{"formula": "CsCl-type IrGa", "sg": "Pm-3m", "xc": "PET-OMAD-S (machine-learned potential)", "longitudinal speed of sound in a polycrystal [km/s]": 4.473, "transverse speed of sound in a polycrystal [km/s]": 2.137, "elastic Debye temperature [K]": 298.6}
{"formula": "Ag2AlAsS4", "sg": "P1, No. 1", "case": "+1.6% (001) biaxial strain", "xc": "HSE06", "calculated band gap [eV]": 1.89}
{"formula": "VNi5", "sg": "F-43m, No. 216", "case": "at the lattice parameters of ZrNi5", "xc": "LDA", "density of states within about 0.2 eV of the Fermi level [states/eV per atom]": 0.938}
{"formula": "VMoF6", "sg": "R-3, No. 148", "case": "uniaxially strained by +1.5% along [11-20]", "xc": "MACE-MPA-0 (machine-learned potential)", "lowest optical phonon at the zone centre (negative if imaginary) [cm⁻¹]": 108.1}
{"formula": "ordered ReS1.2Se0.8", "sg": "Cm, No. 8", "xc": "rev-vdW-DF2", "density of states within about 0.4 eV of the Fermi level [states/eV per atom]": 0.392}
{"formula": "Cs2Se", "sg": "Fm-3m, No. 225", "xc": "HSE06", "calculated band gap [eV]": 2.63}
{"formula": "PdAg5", "sg": "Cmmm, No. 65", "case": "+0.8% (100) biaxial strain", "xc": "HSE06", "density of states within about 0.2 eV of the Fermi level [states/eV per atom]": 0.211, "energy relative to the unstrained cell [meV/atom]": 0.785, "mean in-plane stress, positive in tension [GPa]": 0.851}
{"formula": "KZn4P2As", "sg": "P4/mmm", "xc": "r2SCAN+rVV10", "hole mass (harmonic mean over directions) [m_e]": 0.566}
{"formula": "Pb3Zr2HfO9", "sg": "P3m1", "xc": "r2SCAN", "hole mass (harmonic mean over directions) [m_e]": 0.904}
{"formula": "MgCu2SiS3Se", "sg": "Cm, No. 8", "xc": "r2SCAN+SOC", "energy of formation [eV per atom]": -0.80}
{"formula": "Ba2Al2Se5", "sg": "P-3m1", "xc": "LDA", "remark": "without LO-TO splitting", "top optical phonon [cm⁻¹]": 434}
{"formula": "BeAg2PbSe4", "sg": "I-4, No. 82", "xc": "SCAN+rVV10", "energy of formation [eV per atom]": -0.31}